First-principles data

[r2SCAN+rVV10//rev-vdW-DF2] CHCNC adsorbed on Ru(10-15) (remark: the same calculation in rev-vdW-DF2 missed its lab check): formation energy (against CH4(g), NH3(g) and H2(g)) = 4.22 eV
[DD-PBE0] Cl on O's site in amorphous Ga2O3, at an O site originally bonded to Ga at 1.86 Å, Ga at 1.86 Å, Ga at 1.91 Å, Fermi level at the conduction band minimum, against ½Cl2 and ½O2 (remark: a learned potential made the glass; not checked against measurements; one site in one model): formation energy (charge +1) = 4.34 eV
[RPBE//rev-vdW-DF2] CH3CHC adsorbed on Al-terminated θ-CuAl2(001) (remark: the same calculation in rev-vdW-DF2 missed its lab check): formation energy (against CH4(g) and H2(g)) = 3.50 eV
[HISS] nitrogen-on-oxygen substitutional defect in amorphous indium-gallium-zinc oxide (In:Ga:Zn molar ratio of 1:4:1), relative to half a molecule each of N2 and O2, electron chemical potential at the CBM, O site originally bonded to Ga at 1.80, 1.81 and 2.03 Å (remark: a learned potential made the glass; not checked against measurements, and a related check on crystals missed; one site in one model): formation energy (charge -1) = 3.94 eV